Computed values

Crystal; System; Functional; Remark; Result
antipolar orthorhombic (Pbca) HfO2 with Mg on 3.12% of the cation sites and Ta on 6.25% of the cation sites; stress-free, one quasi-random Hf29Ta2MgO64 cell; r2SCAN+rVV10; -; "effective CN of Ta 6.7; mean bond distance of Ta to its bonded neighbours 2.049 angstrom; effective CN of Hf 6.8; mean bond distance of Hf to its bonded neighbours 2.131 angstrom; effective CN of Mg 6.6; mean bond distance of Mg to its bonded neighbours 2.173 angstrom"
t-phase Hf₀.₅Zr₀.₅O₂ (space group P42/nmc) with 6.25 cation% Ca and 12.5 cation% Ta; stress-free, one quasi-random Hf13Zr13Ta4Ca2O64 cell; r2SCAN+rVV10; the tetragonal cell is distorted, and is tetragonal only on average; "effective CN of Ta 5.5; mean bond distance of Ta to its bonded neighbours 1.977 angstrom; effective CN of Hf 6.3; mean bond distance of Hf to its bonded neighbours 2.119 angstrom; effective CN of Zr 6.3; mean bond distance of Zr to its bonded neighbours 2.135 angstrom"
antipolar o-HfO₂ (Pbca) with 3.12% of cation sites occupied by Ca and 6.25% by Ta; stress-free, one quasi-random Hf29Ta2CaO64 cell; r2SCAN+rVV10; -; "effective CN of Ta 6.7; mean bond distance of Ta to its bonded neighbours 2.049 angstrom; effective CN of Hf 6.8; mean bond distance of Hf to its bonded neighbours 2.133 angstrom; effective CN of Ca 6.8; mean bond distance of Ca to its bonded neighbours 2.294 angstrom"